Calculated properties

crystal & space group & case & functional & result \\
\hline
SmCuS2 & P21/c, #14 & - & r2SCAN+rVV10 & ΔHf -1.6 eV/atom \\
Mn5VO8 & P-1, #2 & - & r2SCAN+U & phonon mean free path at 50% cumulative lattice thermal conductivity at 300 K (BTE, r2SCAN+U) 37.9 nm; four-phonon scattering fraction for heat-carrying modes at 300 K from the Boltzmann transport equation with r2SCAN+U 7.7 %; enhancement of lattice thermal conductivity by isotopic purification at 300 K (r2SCAN+U) 0 % \\
MgTi3Ni4 & R-3m, #166 & - & r²SCAN & atomic volume 13 Å^3/atom \\
Ca2LaAgF8 & I4/mmm & - & r2SCAN+rVV10 & ρ 4.60 g/cm3; energy relative to competing phases 49 meV/atom; atomization energy per atom 5.39 eV/atom \\
Ni3RhSi4 & Pm, #6 & - & r²SCAN & atomic volume 12 Å^3/atom \\
Cs2CdSnTe4 & I-4, #82 & - & r²SCAN & calculated band gap 1.5 eV \\
GaSb3O6 & Cc, #9 & - & r2SCANh & calculated band gap 4.2 eV \\
MgHgSe2 & I-42d & temperature: 300, bands: hse06, carriers: holes, doping: 19 & phonons at Γ and the response to a field (r2SCAN+rVV10) & low-frequency dielectric constant used as input to AMSET 12.7; effective energy of the polar optical phonons 16 meV \\
ordered InAs0.25P0.75 & Amm2, #38 & - & Boltzmann equation in r2SCAN+rVV10 & off-diagonal fraction κOD/κL at 300 K (BTE, r2SCAN) 0.22 %; lattice thermal conductivity anisotropy ratio κ_max/κ_min at 300 K (BTE, r2SCAN) 1.12; lattice thermal conductivity along the least conductive direction at 300 K (BTE, r2SCAN) 33.14 W m-1 K-1; r2SCAN Boltzmann-equation mean phonon linewidth relative to frequency at 300 K 0.58 %; average lattice thermal conductivity at 300 K (r2SCAN+rVV10) 34.8 W m-1 K-1 \\
Na2Se2O7 & P-1, #2 & - & HSE06 & calculated Eg (direct) 5.27 eV \\
Pt7Au2 & P-31m, #162 & - & r2SCAN+rVV10 & net magnetic moment μ 0.0 μ_B/atom \\
Ga2Te3 & Cc & (13-3) surface & r²SCAN & surface energy γ 0.4 J m⁻² \\